Calculated properties

Task: estimate the DFT (r2SCAN) result for monoclinic Nd$_{5}$Te$_{7}$ in No. 12.
Answer: enthalpy of formation -1.71 eV/atom